| Formula | Space group | Functional | Result |
|---|---|---|---|
| Ir₂TaGa | P4/mmm, tetragonal | r2SCAN | nearest-neighbour bond length d(Ir–Ga) 2.62 Å; nearest-neighbour bond length d(Ir–Ta) 2.79 Å |
| Tl₃BrCl₂ | Immm, orthorhombic | r2SCAN+rVV10 | nearest-neighbour bond length d(Tl–Cl) 3.17 Å; nearest-neighbour bond length d(Tl–Br) 3.23 Å |
| AgCdGaF₆ | P3̄1c, trigonal | r2SCAN | nearest-neighbour bond length d(Ga–F) 1.90 Å; nearest-neighbour bond length d(Cd–F) 2.24 Å; nearest-neighbour bond length d(Ag–F) 2.47 Å |
| Hf₂V₂Ru | I4/mmm, tetragonal | r2SCAN | first-neighbor distance r(V–V) 2.70 Å; nearest-neighbour bond length d(Hf–Ru) 2.79 Å |
| Y₂MgPd₄Ge₃ | P4̄m2, tetragonal | r2SCAN | nearest-neighbour bond length d(Pd–Ge) 2.40 Å; nearest-neighbour bond length d(Mg–Pd) 2.58 Å; nearest-neighbour bond length d(Y–Ge) 3.17 Å |
| Cu2ZnIrO6 | R3 | r2SCAN | nearest-neighbour bond length d(Ir–O) 1.95 Å; nearest-neighbour bond length d(Cu–O) 1.97 Å; nearest-neighbour bond length d(Zn–O) 1.98 Å |
| InAlRuO6 | P-31c | r2SCAN | nearest-neighbour bond length d(Al–O) 1.89 Å; nearest-neighbour bond length d(Ru–O) 1.91 Å; nearest-neighbour bond length d(In–O) 2.18 Å |
| YNi₂Al | P6₃/mmc, hexagonal | r2SCAN | nearest-neighbour bond length d(Ni–Al) 2.43 Å; nearest-neighbour bond length d(Y–Ni) 2.77 Å |
| Mg₅Ni₆Si | Immm, orthorhombic | r2SCAN | nearest-neighbour bond length d(Ni–Si) 2.34 Å; nearest-neighbour bond length d(Mg–Ni) 2.51 Å |
| Tl₃ScPu₂Se₆ | C2/m, monoclinic | r2SCAN+rVV10 | nearest-neighbour bond length d(Sc–Se) 2.74 Å; nearest-neighbour bond length d(Pu–Se) 2.91 Å; nearest-neighbour bond length d(Tl–Se) 3.26 Å |
| EuNiSbH | P3m1, trigonal | r2SCAN | nearest-neighbour bond length d(Ni–H) 1.54 Å; nearest-neighbour bond length d(Eu–H) 2.51 Å; nearest-neighbour bond length d(Ni–Sb) 2.51 Å |
| V₇Sn | I4/mmm, tetragonal | r2SCAN | first-neighbor distance r(V–V) 2.56 Å; nearest-neighbour bond length d(V–Sn) 2.76 Å |
| CrBON | Pmc2₁, orthorhombic | r2SCAN | nearest-neighbour bond length d(B–N) 1.51 Å; nearest-neighbour bond length d(B–O) 1.59 Å; nearest-neighbour bond length d(Cr–N) 1.97 Å |
| NaBe2InF8 | C2/m | r2SCAN | nearest-neighbour bond length d(Be–F) 1.47 Å; nearest-neighbour bond length d(In–F) 2.07 Å; nearest-neighbour bond length d(Na–F) 2.20 Å |
| HfZrPdAu | P4mm | r2SCAN | nearest-neighbour bond length d(Hf–Pd) 2.78 Å; nearest-neighbour bond length d(Zr–Au) 2.86 Å |
| Co2PdTa4Se12 | C2/m | r2SCAN+rVV10 | nearest-neighbour bond length d(Co–Se) 2.37 Å; nearest-neighbour bond length d(Pd–Se) 2.44 Å; nearest-neighbour bond length d(Ta–Se) 2.50 Å |
| Ca₂ZnBiSb | Cmc2₁, orthorhombic | r2SCAN+rVV10 | nearest-neighbour bond length d(Zn–Sb) 2.76 Å; nearest-neighbour bond length d(Zn–Bi) 2.77 Å; nearest-neighbour bond length d(Ca–Sb) 3.14 Å; nearest-neighbour bond length d(Ca–Bi) 3.16 Å |
| YGa₂Si | P4/mmm, tetragonal | r2SCAN | first-neighbor distance r(Ga–Ga) 2.94 Å; nearest-neighbour bond length d(Y–Si) 2.94 Å |
| La₁₁Cu₄Zn₉ | Cmmm, orthorhombic | r2SCAN | first-neighbor distance r(Zn–Zn) 2.84 Å; nearest-neighbour bond length d(Cu–Zn) 2.86 Å; nearest-neighbour bond length d(La–Cu) 2.96 Å; nearest-neighbour bond length d(La–Zn) 3.22 Å |
| Li₂MnInS₄ | P2/m, monoclinic | r2SCAN | nearest-neighbour bond length d(Mn–S) 2.46 Å; nearest-neighbour bond length d(In–S) 2.60 Å; nearest-neighbour bond length d(Li–S) 2.60 Å |
| Sr₃SnGe₃ | Cmcm, orthorhombic | r2SCAN | first-neighbor distance r(Ge–Ge) 2.56 Å; nearest-neighbour bond length d(Sn–Ge) 2.98 Å; nearest-neighbour bond length d(Sr–Ge) 3.28 Å |
| MnNiCuAl | F4̄3m, cubic | r2SCAN | nearest-neighbour bond length d(Mn–Cu) 2.53 Å; nearest-neighbour bond length d(Mn–Ni) 2.53 Å; nearest-neighbour bond length d(Ni–Al) 2.53 Å |
| U₂I₆Br | P1, triclinic | r2SCAN+U | nearest-neighbour bond length d(U–Br) 2.68 Å; nearest-neighbour bond length d(U–I) 2.92 Å |
| Sr₆AsN₂Cl₃ | C2/m, monoclinic | r2SCAN+rVV10 | nearest-neighbour bond length d(Sr–N) 2.64 Å; nearest-neighbour bond length d(Sr–As) 2.96 Å; nearest-neighbour bond length d(Sr–Cl) 2.99 Å |
| LaMnInTe₃ | Pnma, orthorhombic | r2SCAN+rVV10 | nearest-neighbour bond length d(Mn–Te) 2.67 Å; nearest-neighbour bond length d(La–Te) 3.23 Å; nearest-neighbour bond length d(In–Te) 3.28 Å |
| InAl₂CrSe₆ | C2/c, monoclinic | r2SCAN | nearest-neighbour bond length d(Al–Se) 2.36 Å; nearest-neighbour bond length d(Cr–Se) 2.56 Å; nearest-neighbour bond length d(In–Se) 2.70 Å |
| Sr2ZnGa | P21/m | r2SCAN | nearest-neighbour bond length d(Zn–Ga) 2.62 Å; nearest-neighbour bond length d(Sr–Zn) 3.22 Å |
| AuSn₂As | R3̄m, rhombohedral | r2SCAN | nearest-neighbour bond length d(Au–Sn) 2.86 Å; nearest-neighbour bond length d(Sn–As) 2.86 Å |
| Rh₃In₂Sn₂ | R3̄m, rhombohedral | r2SCAN | nearest-neighbour bond length d(Rh–Sn) 2.67 Å; nearest-neighbour bond length d(Rh–In) 2.78 Å |
| TiPt₆Al | P4/mmm, tetragonal | r2SCAN | first-neighbor distance r(Pt–Pt) 2.75 Å; nearest-neighbour bond length d(Ti–Pt) 2.75 Å; nearest-neighbour bond length d(Pt–Al) 2.76 Å |
| Ag₃BrF₃ | C2/m, monoclinic | r2SCAN | nearest-neighbour bond length d(Ag–F) 2.17 Å; nearest-neighbour bond length d(Ag–Br) 2.69 Å |
| CoGa₂F₉ | C2/m, monoclinic | r2SCAN+U | nearest-neighbour bond length d(Co–F) 1.85 Å; nearest-neighbour bond length d(Ga–F) 1.86 Å |